P on Si's site near the interface of HfO2/SiO2 on Si(001), at a depth of 2.1 Å in Si, measured from interface 1 between its upper (001) face and SiO2; r2SCAN (remark: one site in one model; shallow levels aren't counted; includes a wider rearrangement of the stack); stable defect charge at E_F − E_V = 0, with E_V that of Si: 1 e; stable charge state at the Si CBM: 0.00 e
Si vacancy defect near the (001) Si/Si4O5N2 interface, 3.4 Å on the silicon side of interface no. 1; r2SCAN (remark: one site in one model; shallow levels aren't counted; a nearby site is lower; a lower state of another sort isn't counted; a broken-symmetry spin state); stable defect charge at E_F − E_V = 0, with E_V that of Si: 0.00 e; stable charge state at the Si CBM: -1 e
Si vacancy with 2 added H atoms near the Si2N2O/Si(001) interface, 3.5 Å on the silicon side of interface no. 1; HSE06 (remark: one site in one model; shallow levels aren't counted; includes a wider rearrangement of the stack; a broken-symmetry spin state); stable defect charge at E_F − E_V = 0, with E_V that of Si: 2 e; stable charge state at the Si CBM: 0.00 e
Si_3≡Si• + O near the interface of SiO2 on Si(001), with the SiO2 nitrided, 1.4 Å on the silicon side of interface no. 1; TASK (remark: one site in one model; shallow levels aren't counted; a lower structure may be missing; the passivant also bonds to other atoms; the defect moves or rebonds away from this site); stable defect charge at E_F − E_V = 0, with E_V that of Si: 0.00 e; stable charge state at the Si CBM: -1 e
substitutional B on the Si site with added H near the HfO2/Si(001) interface, depth 0.0 Å into a-HfO2 above interface 1, the upper Si(001) face; HISS (remark: one site in one model; shallow levels aren't counted; the passivant doesn't stay bonded at the defect; includes a wider rearrangement of the stack); stable defect charge at E_F − E_V = 0, with E_V that of Si: 2 e; stable charge state at the Si CBM: 0.00 e
H_i near the interfaces of ZrO2 with a SiO2 interlayer on Si(001), 0.7 Å deep in amorphous SiO2, measured from interface 2, its first interface with ZrO2, bonded to 1 O when charged +1, to 1 Zr when charged -1; HSE06 (remark: one site in one model; shallow levels aren't counted; its depth differs with its charge); stable defect charge at E_F − E_V = 0, with E_V that of Si: 1 e; stable charge state at the Si CBM: -1 e